According to hybrid DFT (HSE06), the (11-20) surface of Nb3TiC2Ge2 (P3m1) (4.7 Å film) has a density of states N(E) averaged over approximately E$_F$ ± 0.2 eV of 0.276 states/eV per atom.

At the DFT (r2SCAN) level, In3 Rh1 Sc3 Sn2(10$\bar{1}$0) (P$\bar{6}$2m) (film thickness 19.0 Å) shows a density of states N(E) averaged over approximately E$_F$ ± 0.2 eV of 0.376 states/eV per atom.

At the MS-PBEl level, B1 Cu1 Ir1(010) (Fdd2) (film thickness 9.9 Å) shows a density of states N(E) averaged over approximately E$_F$ ± 0.2 eV of 0.293 states/eV per atom.

According to DFT (PBEsol), a (100)-oriented film of Co1 Pt2 Rh6 (thickness t ≈ 11 Å (ordered-cell indices)) has a density of states N(E) averaged over approximately E$_F$ ± 0.2 eV of 1.617 states/eV per atom, a spin polarization P close to the Fermi level of -2.81 % and a largest atomic spin magnetic moment of 1.854 μB.

At the hybrid DFT (HSE06) level, La1 Pt2 Y1(010) (Amm2) (film thickness 7.6 Å) shows a density of states N(E) averaged over approximately E$_F$ ± 0.2 eV of 0.575 states/eV per atom.

According to DFT (r2SCAN), Cr1 S6 Ta2 (C2/m) has a density of states N(E) averaged over approximately E$_F$ ± 0.2 eV of 0.263 states/eV per atom, a spin polarization P close to the Fermi level of -47.84 % and a largest atomic spin magnetic moment of 2.649 μB.

According to r²SCAN+rVV10, the (101) surface of Hf5Ru4Co (P4/mmm) (12.5 Å film) has a density of states N(E) averaged over approximately E$_F$ ± 0.2 eV of 0.437 states/eV per atom.

At the MS0 level, Ga2 Ir1 La1 Pd1(100) (P4/nmm) (film thickness 8.5 Å) shows a density of states N(E) averaged over approximately E$_F$ ± 0.2 eV of 0.595 states/eV per atom.

According to hybrid DFT (HSE06), Pd1 Ta4(010) (Fmmm) (film thickness 9.0 Å) has a density of states N(E) averaged over approximately E$_F$ ± 0.2 eV of 0.778 states/eV per atom.

At the MVS level, Ca1 Ir1 Sn3(100) (I4mm) (film thickness 4.7 Å) shows a density of states N(E) averaged over approximately E$_F$ ± 0.2 eV of 0.467 states/eV per atom.

At the DFT (r2SCAN) level, BaCa (P4/nmm) shows a density of states N(E) averaged over approximately E$_F$ ± 0.2 eV of 1.040 states/eV per atom and a mean Fermi velocity ⟨v$_F$⟩ of 2.323 10⁵ m/s.

At the DFT (r2SCAN) level, Ru(0001) (R$\bar{3}$m) (film thickness 17.1 Å) shows a density of states N(E) averaged over approximately E$_F$ ± 0.2 eV of 0.967 states/eV per atom.